r²SCAN predicts that an O vacancy in a stack of amorphous HfO2 between TiN(111) electrodes with 5.2 more O per nm² (3.6 Å from the electrode's outer plane at interface 1, in the amorphous HfO2, at a site bonded to 4 Hf, 8.6×10¹³ per cm²) (remark: one site in one model; includes a wider rearrangement of the stack; only its sign was checked against measurements) has a Δφbn (positive if EWF rises) of -0.05 eV.